formula & system & functional & remark & result \\
\hline
interstitial oxygen close to the interface of o-Hf0.5Zr0.5O2(100) with amorphous Al2O3 & 4.1 Å into the amorphous Al2O3 from interface 1, bonded to 3 Al at charge 0, bonded to 3 Al at charge -2 & hybrid DFT (HSE06) & one site in one model; its depth differs with its charge; this method missed its lab check & A_iso(17O) of the atom with the highest spin population, q = -1 -76.6 MHz \\
substitutional Mg on an Al site near the amorphous Al2O3/amorphous InGa3Zn2O8 interface & 0.0 Å into the amorphous InGa3Zn2O8 from interface 1, at a site bonded to 5 O & hybrid DFT (HSE06) & one site in one model; this method missed its lab check & A_iso(17O) of the atom with the highest spin population, q = 0 -46.2 MHz \\
single oxygen vacancy with an added NH unit near the amorphous SiO2/amorphous InGaZnO4 heterointerface & 0.3 Å into the amorphous SiO2 from interface 1 & hybrid DFT (HSE06) & one site in one model; the passivant doesn't stay bonded at the defect; this method missed its lab check & A_iso(17O) of the atom with the highest spin population, q = +4 -40.8 MHz \\
oxygen vacancy with incorporated fluorine near the interface between amorphous ZrO2 and the amorphous Al2O3 beneath it & 0.1 Å into the amorphous Al2O3 from interface 1 & hybrid DFT (HSE06) & one site in one model; this method missed its lab check & A_iso(17O) of the atom with the highest spin population, q = +2 -55.7 MHz \\
interface-adjacent O interstitial in the Al2O3/GaN(0001) heterostructure & 5.1 Å into the amorphous Al2O3 from interface 2, the N face, (000-1), of GaN against Al2O3, bonded to 2 Al + 1 O at charge 0, bonded to 3 Al at charge -2 & hybrid DFT (HSE06) & one site in one model; the defect moves or rebonds away from this site; its depth differs with its charge; this method missed its lab check & A_iso(17O) of the atom with the highest spin population, q = -1 -54.5 MHz \\
O interstitial near the amorphous Al2O3/amorphous SiO2 interface & 5.6 Å into the amorphous SiO2 from interface 1, bonded to 1 O + 1 Si at charge +1, bonded to 2 Si at charge -2 & hybrid DFT (HSE06) & one site in one model; this method missed its lab check & A_iso(17O) of the atom with the highest spin population, q = -1 -47.1 MHz \\
O interstitial near the amorphous La2O3/amorphous SiO2 interface & 3.3 Å into the amorphous La2O3 from interface 1, bonded to 3 La + 1 O at charge 0, bonded to 4 La at charge -2 & hybrid DFT (HSE06) & one site in one model; the defect moves or rebonds away from this site; this method missed its lab check & A_iso(17O) of the atom with the highest spin population, q = -1 -46.3 MHz \\
an O dangling bond (backed by one Si) with added F near the interface of SiO2 on the polar faces of 4H-SiC & 3.3 Å into the amorphous SiO2 from interface 1, the Si face, (0001), of 4H-SiC against SiO2 & hybrid DFT (HSE06) & one site in one model; the passivant doesn't stay bonded at the defect; the defect moves or rebonds away from this site; its depth differs with its charge; this method missed its lab check & A_iso(17O) of the atom with the highest spin population, q = 0 -17.9 MHz \\
O_i near the SiO2/Si0.75Ge0.25(001) interface, Si0.75Ge0.25 coherently strained to Si & 3.7 Å into the amorphous SiO2 from interface 2, bonded to 1 O + 1 Si at charge 0, bonded to 2 Si at charge -2 & hybrid DFT (HSE06) & one site in one model; its depth differs with its charge; this method missed its lab check & A_iso(17O) of the atom with the highest spin population, q = -1 -48.6 MHz \\
O interstitial near the amorphous Al2O3/amorphous InGaZnO4 interface & 6.0 Å into the amorphous InGaZnO4 from interface 2, bonded to 2 O at charge +2, bonded to 1 Ga + 3 In + 1 Zn at charge -2 & hybrid DFT (HSE06) & one site in one model; this method missed its lab check & A_iso(17O) of the atom with the highest spin population, q = +1 -54.8 MHz \\